DFT results

HSE06 hybrid DFT predicts that a Sn atom occupying an As lattice site (site 2 of 2) in Al3In2As4Sb in #119 (1/12 substitution) (remark: doubtful: it includes the strain energy of another functional's geometry) has a substitution energy of 2.2 eV.
HSE06 hybrid DFT predicts that a Li atom occupying a Hg lattice site (site 3 of 4) in Zn3Hg4Se2Te5 in #8 (1/12 substitution) (remark: doubtful: it includes the strain energy of another functional's geometry) has a substitution energy of -1.0 eV.
SOGGA gives a Ca atom occupying a Sc lattice site in InScGe2O7 in #5 (1/4 substitution) (remark: doubtful: it includes the strain energy of another functional's geometry) a substitution energy of 3.6 eV.
HSE06 hybrid DFT predicts that a Hf atom occupying a Co lattice site in Pt3Co in #221 (1/8 substitution) has a substitution energy of -3.3 eV.
r2SCAN meta-GGA gives a Ge atom occupying a Co lattice site in AlCoMn2 in #216 (1/8 substitution) (remark: doubtful: the run may have ended in a false, metastable or unconverged electronic or spin state) a substitution energy of 1.0 eV.
r2SCAN meta-GGA predicts that a Gd atom occupying a Mo lattice site in A15 trimolybdenum silicide (1/24 substitution) (remark: doubtful) has a substitution energy of 2.0 eV.
HSE06+D3(BJ) gives a Pb atom occupying a Bi lattice site (next to 6 Te) in Bi2Sb4Se3Te6 in #156 (1/6 substitution) (remark: doubtful: it includes the strain energy of another functional's geometry) a substitution energy of 0.2 eV.
DFT (PBEsol) predicts that Ta substituting for Nb in NbCrN in P4/nmm (1 in 8) has a substitution energy of 0.0 eV.
PET-OMat-S (machine-learned potential) gives a Pd atom occupying a Pt lattice site in In3Pt2Ca3 in #157 (1/6 substitution) a substitution energy of 0.3 eV.
DFT (PBEsol) predicts that a Cl atom occupying a F lattice site in MnTl2MgF6 in #225 (1/18 substitution) has a substitution energy of 2.4 eV.
r2SCAN meta-GGA gives a vanadium atom occupying a Ta lattice site in Mo3Nb2Ta in #35 (1/4 substitution) a substitution energy of 0.1 eV.
DFT (PBEsol) gives Bi substituting for Sn (site 4 of 4) in Au5Cu3Sn8 in P-3m1 (1 in 24) a substitution energy of 0.4 eV.
mBEEF predicts that Ta substituting for Hf in HfNb2Mo in F-43m (1 in 8) (remark: doubtful: it includes the strain energy of another functional's geometry) has a substitution energy of -0.4 eV.
HSE06 hybrid DFT predicts that an In atom occupying a Mg lattice site in PtMg2SrGe in #107 (1/10 substitution) has a substitution energy of -0.3 eV.
r2SCAN meta-GGA gives a vanadium atom occupying a W lattice site (next to 8 W) in Mo2W3Nb in #123 (1/12 substitution) a substitution energy of -0.3 eV.
DFT (PBEsol) predicts that Pt substituting for Au (10-fold site) in Au2Cu2Sn in I4mm (1 in 10) has a substitution energy of -0.3 eV.
HSE06 hybrid DFT gives a Hf atom occupying a La lattice site in La2Sr2O5 in #64 (1/8 substitution) (remark: doubtful: it includes the strain energy of another functional's geometry) a substitution energy of 1.6 eV.
DFT (PBEsol) gives Hg substituting for Ga in SrPtGa in P-6m2 (1 in 8) (remark: doubtful) a substitution energy of 0.5 eV.
HSE06 hybrid DFT gives a S atom occupying an O lattice site (site 3 of 4) in Fe4Bi2O9 in #55 (1/18 substitution) (remark: not the ground state) a substitution energy of 2.5 eV.
SOGGA gives Pt substituting for Ga in Ga2Se2Te in I41md (1 in 16) (remark: doubtful: it includes the strain energy of another functional's geometry) a substitution energy of 2.3 eV.
DFT (PBEsol) gives P substituting for Se (site 2 of 2) in Pb7S4Se3 in C2/m (1 in 9) a substitution energy of 1.8 eV.
DFT (PBEsol) predicts that a Lu atom occupying a Ba lattice site in RuLaBa2O6 in #2 (1/6 substitution) (remark: not the ground state) has a substitution energy of -0.5 eV.
r2SCAN meta-GGA gives a B atom occupying a C lattice site (site 1 of 6) in CrMo3Ta2C6 in #156 (1/24 substitution) a substitution energy of 1.1 eV.
HSE06 hybrid DFT predicts that Nb substituting for Pb in alpha-PbO in P4/nmm (1 in 16) (remark: doubtful: it includes the strain energy of another functional's geometry) has a substitution energy of -0.7 eV.
BEEF-vdW gives a Pt atom occupying a vanadium lattice site in spinel V2ZnO4 (1/8 substitution) (remark: not the ground state; doubtful: it includes the strain energy of another functional's geometry) a substitution energy of 5.9 eV.
HSE06 hybrid DFT predicts that a Ga atom occupying a Ge lattice site (site 2 of 2) in SrGe3 in #139 (1/24 substitution) has a substitution energy of -0.2 eV.
r2SCAN+SOC gives a Ta atom occupying a Zr lattice site in Zn3Zr3N in #227 (1/12 substitution) (remark: doubtful: it includes the strain energy of another functional's geometry) a substitution energy of 0.9 eV.
r2SCAN meta-GGA gives a Ge atom occupying a Si lattice site in ZrCaSi2O7 in #5 (1/6 substitution) a substitution energy of 3.8 eV.
MACE-MPA-0 (machine-learned potential) gives Zn substituting for Al in ScCu4Al in F-43m (1 in 4) a substitution energy of 0.2 eV.
PET-MAD-S 1.6 (machine-learned potential) gives a Zn atom occupying a Cu lattice site (site 1 of 3) in Cu5Pt3 in #65 (1/20 substitution) a substitution energy of -0.7 eV.
rev-vdW-DF2 predicts that Sn substituting for Si in BaAu3Si in P21/m (1 in 6) (remark: doubtful: it includes the strain energy of another functional's geometry) has a substitution energy of 0.5 eV.
DFT-LDA predicts that a Cl atom occupying a Te lattice site (site 2 of 3) in Zn5HgSe3Te3 in #8 (1/9 substitution) (remark: doubtful: it includes the strain energy of another functional's geometry) has a substitution energy of 0.1 eV.